Q: What does hybrid DFT (HSE06) give for Ag$_3$LaGa$_2$O$_6$ (space group #12) (uniaxially strained by +1% along [100])?
A: The maximum distance from Ag to its first-shell neighbors is 2.083 Å and the mean lateral strain ε$_{lat}$ is -0.242 %.

Q: What does DFT (r2SCAN) give for Ir$_2$AgRu$_4$ (space group #44)?
A: The maximum distance from Ag to its first-shell neighbors is 2.851 Å.

Q: What does DFT (r2SCAN) give for PtAgCuAl (space group #47) (-1.6% (001) biaxial strain)?
A: The maximum distance from Ag to its first-shell neighbors is 2.855 Å and the strain component in the direction normal to (001) is 1.738 %.

Task: estimate the DFT-PBEsol result for Ag$_2$HgGeSOTe$_2$ (space group #1) (-0.5% (001) biaxial strain).
Answer: maximum distance from Ag to its first-shell neighbors 2.952 Å and strain component in the direction normal to (001) 0.668 %

Q: What does hybrid DFT (HSE06) give for MgAg$_2$MnO$_4$ (space group #10) (-2.25% (001) biaxial strain)?
A: The maximum distance from Ag to its first-shell neighbors is 2.096 Å and the strain component in the direction normal to (001) is 0.817 %.